| Compound | System | Functional | Remark | Result |
|---|---|---|---|---|
| silicon nitride | primary knock-on silicon atom, β-Si₃N₄ crystal structure, CN = 4 (N), 182-atom box at 0 K, knocked ca. 3° off [101̄0], 51° from a direct hit on a bonded neighbour, Si atom 2.8 Å downrange at a lateral offset of 1.1 Å | r²SCAN molecular dynamics | - | farthest excursion of the struck atom (after a recoil of 11.9 eV) 1.13 Å; farthest excursion of the struck atom (after a recoil of 14.3 eV) 1.38 Å; farthest excursion of the struck atom (after a recoil of 17.2 eV) 1.87 Å; farthest excursion of the struck atom (after a recoil of 20.6 eV) 2.13 Å; farthest excursion of the struck atom (after a recoil of 24.8 eV) 2.36 Å; farthest excursion of the struck atom (after a recoil of 29.7 eV) 2.67 Å |
| the gas-phase dissociative ionization e⁻ + ZrCl3(NH2) → ZrCl3 + NH2⁺ + 2 e⁻ | - | B2GP-PLYP-D3(BJ)//ωB97X-D3(BJ) | not checked against measurements | thermochemical threshold energy at 0 K 15.36 eV |